Crystal	Space group	Case	Functional	Remark	E_vac − E_VBM [eV]
CdZn4Se5 (001)	I-4m2, tetragonal	terminated by half a layer of Zn, with Se, Zn, Se, Zn, Se and Cd beneath, from the bulk band edges	r2SCAN	-	5.66
stannite Cu2HgSiTe4	I-42m	(110) surface, ending in HgSiTe2 over Te, from the bulk band edges	HSE06	-	5.18
InGeSe (0001)	R-3m, rhombohedral	Se-terminated, with In beneath, from the bulk band edges	HSE06	-	5.40
Be2(BO3)F (10-110)	R-3c, rhombohedral	terminated by half a layer of F, with O beneath, from the bulk band edges	HSE06	-	10.18
Cr2P5O16 (001)	P2/c, monoclinic	O-terminated, with O and P beneath, from the bulk band edges	HSE06	-	9.05
SrCaYRuO6	Pc	(010) surface, ending in O over O and Sr, from the bulk band edges	r2SCAN	-	5.39
Gd2Si2O7	Pnma	(100) surface, ending in 2 O over Si, from the bulk band edges	r2SCAN	-	8.16
Tb3Si2S8I	C2/c	(001) surface, ending in Si over S, from the bulk band edges	HSE06	4f levels left out	7.15
hexagonal lanthanum hydroxide (10-10)	-	O-terminated, with 2 H beneath, from the bulk band edges	HSE06	-	6.52
NdN	Fm-3m	(210) surface, ending in half a plane of NdN over NdN, from the bulk band edges	r2SCAN	4f levels left out	3.01
zincospiroffite (Zn2Te3O8)	-	(001)-oriented surface, O-terminated, with Te beneath, from the bulk band edges	r2SCAN	-	6.13
SnS2O6F2 (010)	P2_1/c, monoclinic	terminated by 2 O, with S, OF and OF beneath, from the bulk band edges	r2SCAN+rVV10	-	8.42
SrCu2S2 (210)	Pnma, orthorhombic	S-terminated, with S and Sr beneath, from the bulk band edges	HSE06	-	5.08
ScWO4 (010)	Cmmm, orthorhombic	O-terminated, with ScWO2 beneath, from the bulk band edges	r2SCAN+U	-	6.31
Ba3In4O9 (02-27)	R32, rhombohedral	terminated by BaIn2O3 (out of Ba3In4O7), with O beneath, from the bulk band edges	HSE06	-	5.46
Zn2InTaN4 (120)	Pmn2_1, orthorhombic	ZnN-terminated, with In, N and ZnN beneath, from the bulk band edges	HSE06	-	6.00